{"formula": "beta-Ga2O3", "sg": "C2/m, #12", "case": "Hg substitutional on Ga, Ga sublattice position coordinated by 6 O atoms, mean separation 2.00 Å, total spin magnetization 2 μB (charge state +1), 1 μB (charge state 0)", "xc": "hybrid DFT (HSE06)", "remark": "such values missed their lab check", "relaxation energy (charge +1, from the geometry of charge 0) [eV]": 0.80, "Huang Rhys factor (charge +1, from the geometry of charge 0)": 19, "effective phonon energy (charge +1, along the +1/0 configuration coordinate) [meV]": 34, "relaxation energy (charge 0, from the geometry of charge +1) [eV]": 0.86, "Huang Rhys factor (charge 0, from the geometry of charge +1)": 20, "effective phonon energy (charge 0, along the +1/0 configuration coordinate) [meV]": 33}
{"formula": "aqueous conversion of [Hg(C2H5NO2)(OH)]⁺ (distorted T-shaped, singlet, ligand bound by 1 amine N and 1 carboxyl O, protonated at carboxyl O) to [Hg(C2H5NO2)(OH)(H2O)]⁺ (T-shaped, singlet, ligand bound by 1 carboxyl O, protonated at amine N)", "case": "balanced by liquid water; ligand, in any protonation state: glycinate", "xc": "r2SCAN-D4/SMD//B3LYP-D4 with no outer waters", "remark": "not checked against measurements", "standard Gibbs energy change at 25 °C [kJ/mol]": 3.1}
{"formula": "amorphous InGaZnO4 of low density (5.53 g/cm³)", "case": "O atom (bonded to 1 In, 1 Ga and 1 Zn at 1.86 to 2.05 Å), defect-free, quenched sample 3", "xc": "HSE06 on r2SCAN geometries", "remark": "such values missed their lab check; a learned potential made the glass", "quadrupole coupling C_Q of ¹⁷O [MHz]": 5.09}
{"formula": "clean α-Al2O3(0001)", "case": "surface Al atom (bonded to 3 O, and to F of the adsorbate; 0.3 Å above the adsorbate-free surface's top heavy atom) beside intact adsorbed SiF4, 0.73 nm⁻² coverage", "xc": "r2SCAN ΔSCF on r2SCAN+rVV10 geometries", "remark": "its lab check passed, but had no case like this; partly dissociated, with a bond stretched by over 18%; its calibration, in a metal, may not carry over; a bond of the surface opens", "core-level Al 2p3/2 binding energy (from the vacuum level of the adsorbate-free surface, calibrated to one measured line) [eV]": 79.02}